Calculations on an N dangling bond (backed by two Si) with added H near the interface of Si3N4 on the polar faces of Al0.25Ga0.75N (5.4 Å into the amorphous Si3N4 from interface 1, the metal face, (0001), of Al0.25Ga0.75N against Si3N4) with HISS (remark: one site in one model; a lower structure may be missing; not checked against measurements) yield a passivation reaction energy (negative if exothermic) exchanging atoms with H2 molecules (Fermi level at mid-gap of Al0.25Ga0.75N) of -2.63 eV.

Calculations on the reaction Mg-O + NH3 → Mg-NH2 + H-O of one molecule with one Mg-O bond in a-MgSiO3 (at a representative 1.96 Å Mg–O bond, with the attacked Mg coordinated by 4 O, and the leaving O by 1 Si and 3 Mg at 90°, 95° and 156° to that bond) with PBE0-D3(BJ) on r²SCAN+rVV10 geometries (remark: a learned potential made the glass) yield a calculated gap of the cell at Γ (before the molecule comes) of 6.20 eV and a calculated gap of the cell at Γ (with the molecule beside it, before it reacts) of 6.17 eV.

With BEEF-vdW on rev-vdW-DF2 geometries, we obtain for an ordered monolayer of the amine C12H27N (R-NH2 → RNH2*, R = dodecyl) on pristine Au(111) (remark: not checked against measurements; without the herringbone reconstruction; a small difference, which magnifies errors; at one density or more, not every molecule is bonded to the surface) a reaction energy per added molecule (on going from 4.58 to 5.49 per nm², negative if favourable) of -1.4 eV.

With HSE06, we obtain for a complex of silicon-site vanadium and a missing silicon atom in 4H-SiC (4H polytype, charge -2, spin 1/2, on the hexagonal site of Si and the quasi-cubic site of Si, about C1 symmetry, nucleus: Si with 4 C at 1.83 to 1.91 Å, 1.83 Å from the atom with the most spin, the higher in isotropic coupling's size of 2 such) (remark: the ground state is unsure; the isotropic part lacks core polarization) an isotropic ²⁹Si hyperfine coupling a of 30.7 MHz and an axial ²⁹Si hyperfine coupling b (A∥ = a + 2b) of 1.07 MHz.

With r²SCAN, we obtain for Sc migration by the vacancy mechanism in W (space group Pm-3n) (on W's site, paired with a vacancy of W) a Bader charge of Sc (at the transition state) of 1.22 e, a magnetic moment of Sc (at the transition state) of 0 μB, a relaxation volume (at the transition state) of -1.0 Å³ and a shortest Sc-W distance (at the transition state) of 2.50 Å.

With r²SCAN ΔSCF on HSE06 geometries, we obtain for a Hf atom (bonded to 8 O at 2.09 to 2.75 Å; 1.8 Å from the defect's centre; 1.2 Å into the amorphous HfO2 from the interface) at an O vacancy (charge +2; 1.9 Å into the amorphous HfO2 from the interface) in a stack of a-HfO2-coated a-InGaZnO4 (remark: atoms' shifts narrowly missed their lab check; one small model of the interface; includes a wider rearrangement of the stack; atoms move off their sites; the defect has rebonded away from its first site; the frozen core made Hf's shifts 21% too large in test molecules) a core-level Hf 4f binding-energy shift (relative to the same atom without the defect) of 0.65 eV.

With RPBE at r²SCAN's lattice, we obtain for B on Ga's site next to Mg on Ga's site in zinc-blende GaAs (space group F-43m) (charge -1, Cs symmetry) a mean distance from B to 4 As neighbours (for the defect's B, 64-site cell, one k-point) of 2.152 Å and a mean distance from Mg to 4 As neighbours (for the defect's Mg, 64-site cell, one k-point) of 2.533 Å.

With r²SCAN on HSE06 geometries, we obtain for Cd_C in cubic diamond (C) (charge -1, spin 1/2, about C3v symmetry, nucleus: C with 4 C at 1.52 to 1.55 Å, 5.38 Å from the atom with the most spin, mean of 3 alike) a net spin on the atom (in its Voronoi cell) of 0.010 electrons.

With HSE06 on r²SCAN geometries, we obtain for the recoil ejection of Hf from the surface of hydroxylated monoclinic HfO2(-111) (2.3 terminal and 2.3 bridging OH per nm²) with OH replaced by Cl at 3.1 per nm² (Hf kicked along the outward surface normal, bonded by 5 Hf-O and 2 Hf-Cl bonds, 1.83 Å beneath the topmost atom, 1.31 nm² supercell, T = 0 K) (remark: not checked against measurements) a frozen-atom removal energy (to take neutral Hf far away with every atom frozen) of 24.66 eV.

With harmonic transition-state theory on optB88-vdW//rev-vdW-DF2, we obtain for the reaction Al(CH3)* → Al* + CH3* on Al-terminated NiAl(100) (remark: the same calculation in rev-vdW-DF2 missed its lab check on barriers; only an estimate, as no saddle converged) a log10 of the forward rate constant in s⁻¹ (200 °C) of 3.1, a log10 of the forward rate constant in s⁻¹ (300 °C) of 4.6, a log10 of the forward rate constant in s⁻¹ (400 °C) of 5.6 and a log10 of the backward rate constant in s⁻¹ (300 °C, per site at unit coverages) of 3.0.

With r²SCAN, we obtain for Si2N2O (space group Cmc21) (sinoite, axes with c < b < a, shearing (100) in [001], with the rest of the stress tensor relaxed) a shortest Si-O distance (among the unstrained crystal's neighbours, at the highest stress) of 1.65 Å, a longest Si-O distance (among the unstrained crystal's neighbours, at the highest stress) of 1.70 Å, a shortest Si-N distance (among the unstrained crystal's neighbours, at the highest stress) of 1.7 Å and a longest Si-N distance (among the unstrained crystal's neighbours, at the highest stress) of 1.76 Å.

With ωB97M-V/C-PCM//B3LYP-D4, we obtain for the aqueous cleavage of the Al-O bond of Al(OH)2(H2O)-OSi(OH)3 (a cluster model of a silicate of Al) by OH⁻ (3 further explicit waters, etchant at 1 mol/L, hydrolysis) (remark: this method missed its lab check; the change with temperature is unreliable; the metal has fewer neighbors than in many solids, so may react far more easily than its film; the metal may hold too few waters; ωB97M-V's barriers on metals are below measured ones; forms with a further bridge, which can be much lower, were left out) a log10 of the Eyring rate per bond in s⁻¹ (80 °C, 1 mol/L of etchant) of 5.0.

Calculations on an O atom (bonded to 2 In and 2 Ga; 3.89 Å from the defect) at interstitial H (charge +1; as a hydroxyl; nearest metals Ga at 2.3 Å, Ga at 2.5 Å, In at 2.8 Å, Ga at 2.8 Å and In at 3.3 Å) in a-InGaO (In:Ga = 1:5) with r²SCAN (remark: not checked against measurements; a learned potential made the glass; includes a lasting rearrangement of the glass; without the cell's charged background, about 0.2 eV higher per unit of positive charge; with the core hole its sign may differ) yield an initial-state O 1s binding-energy shift (relative to its element's mean in the defect-free film) of 0.39 eV and an initial-state O 1s binding-energy shift (relative to the same atom without the defect) of 0.41 eV.

With rev-vdW-DF2, we obtain for the reaction Ru(C2H5)Cp(CO)2* → RuCp(CO)2* + C2H5* on Ru(10-11) (remark: this method missed its lab check) an activation barrier from the adsorbed reactant of 0.97 eV.

Calculations on H abstraction from adsorbed cyclopentadiene by the Ir(100) surface to form Cp(ads) and H(ads) with harmonic transition-state theory on RPBE//rev-vdW-DF2 yield a log10 of the forward rate constant in s⁻¹ (200 °C) of 10.4, a log10 of the forward rate constant in s⁻¹ (300 °C) of 11.0, a log10 of the forward rate constant in s⁻¹ (400 °C) of 11.4, a log10 of the backward rate constant in s⁻¹ (300 °C, per site at unit coverages) of 3.9 and a log10 of the reaction probability per collision from the gas (300 °C) of 0.0.

With PBEsol, we obtain for Pd (space group Fm-3m) (fully relaxed (111)[-1-12] shear deformation) (remark: the same calculation in r2SCAN missed its lab check; in r2SCAN an instability sets in before the peak) an ideal shear strength (first peak of the true stress) of 8.37 GPa.

Calculations on the aqueous cleavage of the Si-O bond of Si(CH=CH2)(CH3)2-OSiH3 (a cluster model of a silylated oxide or low-k film) by OH⁻ (3 extra explicit H2O, [etchant] = 1 M, associative pathway) with r²SCAN-D4/SMD//B3LYP-D4 (remark: this method missed its lab check) yield a Gibbs energy barrier at 25 °C (largest rise from the reactants or any minimum reached first) of 62.1 kJ/mol and a log10 of the Eyring rate per bond in s⁻¹ (25 °C, 1 mol/L of etchant) of 1.9.

With r²SCAN, we obtain for an In atom (bonded to 6 O; 3.82 Å from the defect) at interstitial H (charge +1; as a hydroxyl; nearest metals Ga at 2.7 Å, Ga at 2.7 Å, In at 2.8 Å, In at 2.8 Å and In at 3.0 Å) in amorphous indium gallium zinc oxide with an atomic ratio of In:Ga:Zn = 4:1:1 (remark: not checked against measurements; a learned potential made the glass; without the cell's charged background, about 0.2 eV higher per unit of positive charge; with the core hole its sign may differ) an initial-state In 1s binding-energy shift (relative to its element's mean in the defect-free film) of 0.33 eV and an initial-state In 1s binding-energy shift (relative to the same atom without the defect) of 0.03 eV.

With RPBE + harmonic transition-state theory on rescaled r²SCAN geometries and vibrations, we obtain for B migration by the interstitial mechanism in TaSi2 (space group P6222) (in the fastest direction, within the (001) plane) (remark: not checked against measurements; most of the impurity would be trapped at vacancies, so a measured diffusivity would be lower) a log10 of the diffusivity in m²/s (100 °C) of -30.2, a log10 of the diffusivity in m²/s (400 °C) of -19.3, a log10 of the diffusivity in m²/s (800 °C) of -14.2, an activation energy of diffusion (Arrhenius slope at 400 °C) of 1.82 eV and a log10 of the diffusion prefactor D0 in m²/s (400 °C) of -5.6.

Calculations on the band of the bend of SiH bonded to three Si (2 modes per cell) at the reacting site after the step AsH3(g) → AsH2* + H* (at an adatom and the nearest rest atom (bare Si and bare Si)) on clean Si(111)-2 × 2 bearing adatoms (cell area 1.5 nm²) with rev-vdW-DF2 (remark: the product may have lower forms) yield a harmonic wavenumber (intensity-weighted mean) of 603 cm-1.

With ωB97M-V/C-PCM//B3LYP-D4, we obtain for the aqueous cleavage of the Si-O bond of Si-OH at a bridgehead of the cage Si(OSiH2O)3SiH (a cluster model of SiO2) by water (3 further explicit waters, in pure water, an alternative to the lowest path found, associative path) (remark: this method missed its lab check) a Gibbs energy barrier at 25 °C (largest rise from the reactants or any minimum reached first) of 97.0 kJ/mol.

Calculations on the etch step (*N)2SiCl2 + HF(g) → (*N)SiCl2F + *NH (HF breaking the Si-N back bond; once the site has reacted with 1 HCl; the site also has a dative bond to *NH2) on β-Si3N4(0001) with a mixed termination of 6.0 NH and 6.0 Cl per nm² (1.50 nm² surface cell) with HSE06-D3(BJ)//r²SCAN+rVV10 with a CCSD(T) cluster correction (remark: r2SCAN+rVV10 missed its lab check on barriers; a barrierless path may exist; includes the relief of any strain from the step before) yield an activation barrier (from the adsorbed state) of 0.54 eV, a transition-state energy (relative to the separated reactants) of 0.75 eV and an overall barrier (largest rise from any state to a later one) of 0.75 eV.

With HSE06, we obtain for the (C_O–F_O) defect complex in HfZrO4 (space group Pc) (polar orthorhombic phase, Hf and Zr in alternate (001) planes, charge 0, spin 1/2, on the O site with 1 Hf and 2 Zr at a mean 2.11 Å and the O site with 2 Hf and 2 Zr at a mean 2.19 Å, about C1 symmetry, nucleus: Hf with 6 O at 2.07 to 2.31 Å and 1 C at 2.26 Å, 2.26 Å from the atom with the most spin) (remark: this charge is never the stable one) a net spin on the atom (in its Voronoi cell) of 0.048 electrons, a net s spin on the atom (in its PAW sphere) of 0.002 electrons, a net p spin on the atom (in its PAW sphere) of 0.007 electrons and a net d spin on the atom (in its PAW sphere) of 0.032 electrons.

Calculations on the reaction Ni(CO)4* → Ni(CO)3* + CO* on Ni-terminated δ-Ni2Si(100) (axes b < a < c) precovered with 13.4 Si per nm² (surface cell area 1.05 nm²) with rev-vdW-DF2 (remark: this method missed its lab check on clean surfaces' barriers; the surface itself rearranges) yield an activation barrier from the adsorbed reactant of 0.47 eV.